DFT results

* TaSnPtS6 in Cm, sheet, 2 layers: optB86b-vdW work function 5.41 eV
* monoclinic Ca2Ga3Al in Cm, No. 8, (010) face, film thickness 6.7 Å: PBEsol work function 3.82 eV
* rhombohedral Mn2Fe5Co in R3m, No. 160, (11-20) face, film thickness 4.8 Å: r²SCAN (remark: doubtful) work function 3.77 eV
* Hf2Zr2S5Te3 in Pm, sheet, 2 layers: r2SCAN+D3(BJ)-ATM work function 5.11 eV
* TiS2, Ta replacing Ti (Ta_Ti) in a sheet, x_Ta = 25%: MS2 work function 5.54 eV
* V7Co6, (10-11) slab, approximately 8 Å thick: PBEsol (remark: doubtful: the cells may be in different spin or electronic states, so their differences needn't come from the stated change) work function 4.50 eV
* tetragonal KLaNb2O6 in I-42m, No. 121, (100) face, film thickness 8.5 Å: r²SCAN work function 2.79 eV
* tetragonal LaNbPO in P4/nmm, No. 129, (100) face, film thickness 8.0 Å: HSE06 work function 3.55 eV
* hexagonal Hf3Zr3GaSb2 in P-62m, No. 189, (10-10) face, film thickness 19.5 Å: GAM work function 3.56 eV
* tetragonal Sc5Si3 in I4/mcm, No. 140, (101) face, film thickness 11.9 Å: HSE06 work function 3.43 eV
* ZrCo2Ni4, (101) slab, film thickness ~11 Å, plane indexed on the ordered lattice, Au replacing the outermost Ni atoms: PBEsol work function 5.15 eV
* hexagonal Ti5In in P-62m, No. 189, (10-10) face, film thickness 4.4 Å: HSE06 work function 3.33 eV